crystal; space group; case; theory; remark; result
ordered CdS0.8Se0.2; R3m; -; DFT-PBEsol; -; computed E_gap 0.7 eV
InAl2B2N5; Imm2; -3% uniaxial deformation along [001]; DFT-PBEsol; -; V/N 9 Å3/atom
Sr4CaCdO6; C2/m; -; DFT (r2SCAN); doubtful; hole conductivity effective mass (directional harmonic mean) 1.911 mₑ
Zn2HgO3; R-3m; -; DFT-PBEsol; -; bulk elastic modulus 140 GPa
Li2CdSiSe4; I-4; -; DFT-PBEsol; -; "hole conductivity effective mass (directional harmonic mean) 0.944 mₑ; Hill shear modulus 13.84 GPa; Young's modulus E in the Hill approximation 36.79 GPa; elastic constant C11 48.64 GPa; elastic constant C12 25.49 GPa"
Li2TiCl6; R-3; -; HSE06+D3; -; frequency of the lowest Γ-point optical mode (negative values denote imaginary frequencies) 93.27 cm-1
scandium niobate; F-43m; -; r²SCAN+D3(BJ)-ATM; -; low-frequency dielectric constant 5
Li3VS3Se; R3m; -; MACE-MPA-0 (machine-learned potential); -; frequency of the lowest Γ-point optical mode (negative values denote imaginary frequencies) 79.98 cm-1
La3N2S; P-3m1; -; DFT-PBEsol; -; resistivity ρ at 300 K 33 uOhm cm
HfZrO; P3m1; -; hybrid DFT (HSE06); doubtful: it includes the strain energy of another functional's geometry; heat of formation -1.8 eV atom⁻¹
Co3Sn2Ge2; Immm; -; DFT (r2SCAN); -; "average DOS within approximately ±0.2 eV of the Fermi level 0.359 states/eV per atom; spin polarisation near the Fermi level 20.21 %; max. atomic spin moment ms 1.075 μB"
Au3Cu5; Cmmm; at 6 GPa; DFT-PBEsol; -; V/N 13 Å3/atom
La4Pt; P2/m; -; DFT (r2SCAN); -; heat of formation -0.4 eV atom⁻¹
Ba2Br5; Ibam; (001) plane strained biaxially by -1.5%; hybrid DFT (HSE06); -; V/N 33 Å3/atom
TiTeHI; R3m; on the lattice of TiSeHI; DFT (LDA); -; frequency of the lowest Γ-point optical mode (negative values denote imaginary frequencies) 107.6 cm-1
Mn2GaSi; P4/mmm; -; PET-OMat-S (machine-learned potential); without LO-TO splitting; highest-frequency Γ mode without LO–TO splitting 345 cm-1
Cs2Hg3Zr2S8; P-1; -; DD-PBE0; -; computed E_gap 3.5 eV
CdAsS2Br; C2/m; -; DFT (r2SCAN); doubtful; "average electronic part of the relative permittivity 7.327; n_avg (long-wavelength limit, mean over directions) 2.707"
Mg3Zn2Se5; I-4m2; -; optB88-vdW; -; V/N 25 Å3/atom
Rb2PdSe2; Immm; in the Cs2PdSe2 lattice; r²SCAN+D3(BJ); -; "average electronic part of the relative permittivity 5.531; n_avg (long-wavelength limit, mean over directions) 2.352"
Hf2Ti2C3; I4/mmm; -; r²SCAN+SOC; -; average DOS within approximately ±0.2 eV of the Fermi level 0.438 states/eV per atom
CaGeP2O8; C2/m; -; SCAN+rVV10; -; heat of formation -2.6 eV atom⁻¹
TaZnGaAl; I-4m2; -; HISS; -; frequency of the lowest Γ-point optical mode (negative values denote imaginary frequencies) 119.3 cm-1
W8SiGe3; P422; -; DFT-PBEsol; -; heat of formation 0.2 eV atom⁻¹